First-principles data

[DFT-PBEsol] SiO₂(101) (α-cristobalite, 4.9 single silanols/nm²), band of the O-H stretch of hydrogen-bonded OH bonded to Si (one mode per cell) at the reacting site after the step O-HfCl3* + MeOH → O-HfCl2(OMe)* + HCl (earlier: HfCl4 binds at O-H and loses Cl as HCl), 1.6 nm² supercell (remark: not checked against measurements; the product may have lower forms; rough, from few k-points): sum of the two in-plane components of the infrared intensity per cell = 1400 km/mol